Simulation summary

r²SCAN+SOC run on La6WO12 (R-3), n-type conduction (remark: The electrons are so heavy that they may hop rather than move in bands, which the calculation assumes) finished: Seebeck coefficient at 900 K (doping 1e+18 per cm³) = -785 μV/K, Seebeck coefficient at 900 K (doping 1e+19 per cm³) = -586 μV/K, Seebeck coefficient at 900 K (doping 1e+20 per cm³) = -387 μV/K, Seebeck coefficient at 900 K (doping 1e+21 per cm³) = -182 μV/K
r²SCAN+SOC run on elpasolite Rb2KHoF6 (Fm-3m), valence-band holes (remark: The holes are so heavy that they may hop rather than move in bands, which the calculation assumes) finished: Seebeck coefficient at 900 K (doping 1e+18 per cm³) = 922 μV/K, Seebeck coefficient at 900 K (doping 1e+19 per cm³) = 724 μV/K, Seebeck coefficient at 900 K (doping 1e+20 per cm³) = 525 μV/K, Seebeck coefficient at 900 K (doping 1e+21 per cm³) = 326 μV/K
HSE06+SOC run on laurionite-type Pb(OH)I, n-type conduction finished: Seebeck coefficient at 900 K (doping 1e+18 per cm³) = -723 μV/K, Seebeck coefficient at 900 K (doping 1e+19 per cm³) = -525 μV/K, Seebeck coefficient at 900 K (doping 1e+20 per cm³) = -328 μV/K, Seebeck coefficient at 900 K (doping 1e+21 per cm³) = -137 μV/K
HSE06+SOC run on MgHgS2 (Cm), n-type conduction finished: Seebeck coefficient at 900 K (doping 1e+18 per cm³) = -442 μV/K, Seebeck coefficient at 900 K (doping 1e+19 per cm³) = -249 μV/K, Seebeck coefficient at 900 K (doping 1e+20 per cm³) = -95 μV/K
r²SCAN+SOC run on KCaBe2(BO3)2F (P-31c), electrons finished: Seebeck coefficient at 900 K (doping 1e+18 per cm³) = -572 μV/K, Seebeck coefficient at 900 K (doping 1e+19 per cm³) = -375 μV/K, Seebeck coefficient at 900 K (doping 1e+20 per cm³) = -188 μV/K
r²SCAN+SOC run on BaCaGaF7 (P2/c), n-type conduction finished: Seebeck coefficient at 900 K (doping 1e+18 per cm³) = -565 μV/K, Seebeck coefficient at 900 K (doping 1e+19 per cm³) = -367 μV/K, Seebeck coefficient at 900 K (doping 1e+20 per cm³) = -177 μV/K
HSE06+SOC run on HgCdTe2 (P-4m2), valence-band holes finished: Seebeck coefficient at 900 K (doping 1e+18 per cm³) = -16 μV/K, Seebeck coefficient at 900 K (doping 1e+19 per cm³) = 371 μV/K, Seebeck coefficient at 900 K (doping 1e+20 per cm³) = 210 μV/K, Seebeck coefficient at 900 K (doping 1e+21 per cm³) = 81 μV/K
r²SCAN+SOC run on Ba2LuNbO6 (Fm-3m), n-type conduction finished: Seebeck coefficient at 900 K (doping 1e+18 per cm³) = -774 μV/K, Seebeck coefficient at 900 K (doping 1e+19 per cm³) = -576 μV/K, Seebeck coefficient at 900 K (doping 1e+20 per cm³) = -378 μV/K, Seebeck coefficient at 900 K (doping 1e+21 per cm³) = -182 μV/K